{"compound": "gas-phase reaction Ga(CF3)3 → Ga(CF3)2 + CF3", "method": "ωB97M-V//PBE0-D3(BJ)", "remark": "not checked against measurements", "bond dissociation enthalpy at 298 K [kJ/mol]": 290.7, "Gibbs energy of reaction at 298 K and 1 bar [kJ/mol]": 234, "Gibbs energy of reaction at 500 K and 1 bar [kJ/mol]": 193, "Gibbs energy of reaction at 700 K and 1 bar [kJ/mol]": 153}
{"compound": "O-site vacancy in amorphous quaternary In–Ga–Zn–O, In:Ga:Zn = 10:1:1", "system": "number of atoms: 177, sample index: 6, Fermi level: CBM, reference: ½O₂", "method": "DFT-r2SCAN", "remark": "a learned potential made the glass; not checked against measurements; corrected for the glass's own relaxation", "formation energy at the most stable site (charge +2) [eV]": 0.99}